Compound & Symmetry & System & Method & Remark & Result \\
\hline
clean Ge(001)-2×1 & - & reaction P(SiH3)3(g) → P(SiH3)2* + SiH3* (dissociative adsorption; the two halves go to facing atoms of two dimer rows) at whichever two nearby dimer atoms give the lowest path (bare Ge and bare Ge), 2.56 nm² cell & r2SCAN+rVV10 & this method missed its lab check on barriers & Ea (relative to the adsorbed state) 0.22 eV; transition-state energy relative to the separated reactants -1.23 eV; barrier for the reverse reaction 0.33 eV \\
CdS:Br (wurtzite, P6₃mc) with Br replacing 2.78% of the S atoms (5.5×10²⁰ cm⁻³) & - & periodically repeated neutral impurity, at the pure host's r2SCAN+rVV10 lattice constants, SOC not included & DFT (r2SCAN) & the same calculation in HSE06 missed its lab check & BM shift (undoped host, RBA, same electron density n) 1.090 eV; m*e,opt of the undoped host in the RBA at matched carrier density 0.375 m0; unscreened plasma energy of the undoped host in the rigid-band approximation at the same electron concentration 1.43 eV \\
single aluminum vacancy near the interface of fully strained Al0.5Ga0.5N on (0001)-oriented GaN & - & 1.0 Å into the Al0.5Ga0.5N from interface 2, the N face, (000-1), of GaN against Al0.5Ga0.5N, at a site bonded to 4 N, Fermi level at the VBM of GaN, against fcc Al & hybrid DFT (HSE06) & one site in one model; the defect moves or rebonds away from this site; a hybrid's energy for a metal is a doubtful reference; not checked against measurements & formation energy (q = +2) 8.41 eV \\
amorphous indium-gallium oxide (1:5 In:Ga) & - & O atom (neighbours Ga at 1.82 Å (which has 4 O), Ga at 1.85 Å (4 O), Ga at 1.91 Å (4 O); 2.44 Å from the defect) at an O vacancy (charge +2; the missing O was bonded to 3 Ga; nearest metals Ga at 2.1 Å, Ga at 2.4 Å, Ga at 3.0 Å, Ga at 3.1 Å and Ga at 3.6 Å) & LAK with a full core hole on r2SCAN geometries & such values missed their lab check; a learned potential made the glass; includes a lasting rearrangement of the glass & E_onset(with defect) − E_onset(without defect) for the same atom's O K-edge absorption 0.38 eV; O K-edge NEXAFS centroid shift referenced to the same atom without the defect -0.19 eV \\
B-Ta2O5 & C2/c & B on O's site, on the 8f site with 2 Ta neighbours at a mean 1.92 Å, in the growth that favours it most, with chemical potentials relative to the elements of -0.82 eV for B and -3.95 eV for O & r2SCAN with HSE06 band edges & an unsure finite-size correction; not checked against measurements & formation energy E_f of the defect with charge +5 for a Fermi level at the top of the valence band -14.47 eV; midgap formation energy -2.62 eV \\
polar Pca2₁ ZrO2 containing Zn on 3.12% of cation sites together with compensating O-site vacancies on 1.56% of O sites & - & (111)-oriented film at -2% epitaxial strain, biaxial, one Zr31ZnO63 special quasirandom structure, uniform switching through the t-phase & r2SCAN+rVV10 & not checked against measurements & polarisation switching barrier 26.9 meV per formula unit; energy of the switched state referenced to the as-built state, dopants staying on the same sites 9.6 meV per formula unit; spontaneous polarization Ps (half the switched charge along c) 52.2 μC/cm2; out-of-plane Ps 31.2 μC/cm2 \\
CO on the bare surface of amorphous HfO2 & - & undissociated, 0.84 molecules/nm² & rev-vdW-DF2//r2SCAN+rVV10 & not checked against measurements; one small patch, and a learned potential made the glass & E_slab+ads − E_slab − E_ads,free -0.72 eV \\
the gas-phase protolysis Sc(MeCp)3 + HI → Sc(MeCp)2I + MeCpH & - & MeCpH: 1-methylcyclopentadiene & PBE0-D3(BJ)//ωB97X-D3(BJ) & the same calculation in ωB97M-V missed its lab check on transition metals' reaction enthalpies & 298 K reaction enthalpy -108.8 kJ mol⁻¹ \\
Mn_4 on Ru(0001) with 1 ML of H in fcc hollows & - & most stable three-dimensional or standing geometry & r2SCAN+rVV10 & - & closest Mn···Mn contact within the cluster 2.57 Å; closest contact with a surface H atom 1.93 Å; Σq_Bader over the cluster atoms 1.72 e; cluster net spin magnetic moment from Hirshfeld analysis 1.0 μB; cluster/support interaction energy with the isolated cluster kept at its adsorbed geometry (positive for attraction) 6.84 eV \\
oxygen interstitial in low-density a-InGaZnO4 with a density of 4.75 g cm⁻³ & - & mean value over the sites & r2SCAN + transition-state theory & a learned potential made the glass; not checked against measurements; a lower hop is often missed & log10(rate/s⁻¹) of the lowest-barrier onward hop of the spare oxide ion, q = -2, T = 100 °C 3.4; log10(rate/s⁻¹) of the lowest-barrier onward hop of the spare oxide ion, q = -2, T = 250 °C 6.2; log10(rate/s⁻¹) of the lowest-barrier onward hop of the spare oxide ion, q = -2, T = 400 °C 7.7 \\
rocksalt-structured AlN with 16.7% of its cation sites taken by Be and 16.7% by Sn & - & zero stress, one Al32Be8Sn8N48 special quasirandom structure (SQS) & r2SCAN+rVV10 & not checked against measurements & a-axis length 4.142 Å \\
cubic elemental silicon & Fd-3m & beryllium interstitial at the 90° Shockley partial, Burgers vector 1/6⟨112⟩, line along ⟨110⟩, glide plane (111), core structure: glide set, with the double-period reconstruction, one defect per 15.4 Å of line & DFT (r2SCAN) & not checked against measurements & charge transition level ε(+2/+1) at the dislocation core, relative to the bulk VBM 0.19 eV; charge transition level ε(+1/0) at the dislocation core, relative to the bulk VBM 0.26 eV; ε(+2/+1) − E_VBM in the bulk 0.14 eV; ε(+1/0) − E_VBM in the bulk 0.55 eV \\